Simulation summary

| crystal | space group | theory | result |
|---|---|---|---|
| MoPF₆ | R3̄ | HSE06+BSE | binding energy of the lowest zero-momentum exciton 2.992 eV; optical gap (lowest bright exciton) 2.921 eV |
| Ag8Tl | I4/mmm | r2SCAN+rVV10 | atomic volume 17.7 Å3/atom |